Mn<sub>6</sub>Fe<sub>3</sub>Se<sub>10</sub> (C222, no. 21) was studied in r2SCAN, by a search for non-collinear orders, where its total magnetic moment allowing for noncollinear order equals 16 μB per formula unit.